With DFT-HSE06, we obtain for a (001)-oriented surface of CaSnS2 (No. 129) (11.4 Å thick) a computed smallest valence-to-conduction band gap at the same k-point of 1.372 eV.
With DFT-HSE06, we obtain for Na5BrI4 (I4/mmm) a computed smallest valence-to-conduction band gap at the same k-point of 4.647 eV.
Calculations on a (001) film of MgZrN2 (about 11 Å thick ({11-20} on the underlying hexagonal axes)) with HSEsol yield a computed smallest valence-to-conduction band gap at the same k-point of 2.547 eV.
As measured, bulk SrO (NaCl structure, Fm-3m) has a smallest direct gap of 5.79 eV (2 K, at X). With r2SCAN+SOC, we obtain for a (10-11)-oriented surface of SrO (No. 194) (14.9 Å thick) a computed smallest valence-to-conduction band gap at the same k-point of 2.330 eV.
Calculations on UCo (No. 199) with HISS yield a computed smallest valence-to-conduction band gap at the same k-point of 0.380 eV.
With DFT-HSE06, we obtain for Ga2GeSe (No. 122) a computed smallest valence-to-conduction band gap at the same k-point of 1.097 eV.
Calculations on RbSb2 (No. 12) with HISS yield a computed smallest valence-to-conduction band gap at the same k-point of 1.431 eV.
With DFT-HSE06, we obtain for a (11-20)-oriented surface of LiLa2TaO6 (No. 148) (8.5 Å thick) (remark: doubtful: the cells may differ in a second way, such as a distortion that only some of them made, so their differences needn't come from the stated change) a computed smallest valence-to-conduction band gap at the same k-point of 5.303 eV.
With mTASK, we obtain for a (010)-oriented surface of RbBr2Cl (No. 8) (10.2 Å thick) a computed smallest valence-to-conduction band gap at the same k-point of 2.946 eV.
Calculations on a (10-11)-oriented surface of SrAs2O6 (No. 193) (3.9 Å thick) with DFT-r2SCAN yield a computed smallest valence-to-conduction band gap at the same k-point of 4.174 eV.
Calculations on a (110)-oriented surface of ordered NaCl0.8Br0.2 (No. 12) (11.4 Å thick) with DFT-r2SCAN yield a computed smallest valence-to-conduction band gap at the same k-point of 5.045 eV.
Calculations on a (010)-oriented surface of GaAlBAs3 (No. 8) (5.6 Å thick) with HLE17 yield a computed smallest valence-to-conduction band gap at the same k-point of 1.100 eV.